{"formula": "gaseous FeO2", "case": "name: iron dioxide", "xc": "binary-encounter-Bethe (BEB) theory on G0W0 levels//ωB97X-D3(BJ)", "remark": "not checked against measurements; a ground state's spin is unsure", "total electron ionization cross section at 100 eV [Å²]": 6.83, "total electron ionization cross section at 200 eV [Å²]": 6.15, "total electron ionization cross section at 500 eV [Å²]": 4.07, "total electron ionization cross section at 1000 eV [Å²]": 2.60}
{"formula": "gaseous AuCl3", "case": "name: gold trichloride", "xc": "binary-encounter-Bethe (BEB) theory on G0W0 levels//ωB97X-D3(BJ)", "remark": "not checked against measurements", "total electron ionization cross section at 100 eV [Å²]": 15.2, "total electron ionization cross section at 200 eV [Å²]": 12.1, "total electron ionization cross section at 500 eV [Å²]": 7.09, "total electron ionization cross section at 1000 eV [Å²]": 4.30}
{"formula": "gaseous n-C3F7I", "case": "name: heptafluoro-1-iodopropane", "xc": "binary-encounter-Bethe (BEB) theory on G0W0 levels//ωB97X-D3(BJ)", "remark": "not checked against measurements", "total electron ionization cross section at 100 eV [Å²]": 16.7, "total electron ionization cross section at 200 eV [Å²]": 14.8, "total electron ionization cross section at 500 eV [Å²]": 9.53, "total electron ionization cross section at 1000 eV [Å²]": 6.02}
{"formula": "gaseous TaCl4(NSi2H6)", "case": "name: tetrachloro(disilylamido)tantalum", "xc": "binary-encounter-Bethe (BEB) theory on G0W0 levels//ωB97X-D3(BJ)", "remark": "not checked against measurements", "total electron ionization cross section at 100 eV [Å²]": 27.1, "total electron ionization cross section at 200 eV [Å²]": 20.8, "total electron ionization cross section at 500 eV [Å²]": 11.9, "total electron ionization cross section at 1000 eV [Å²]": 7.11}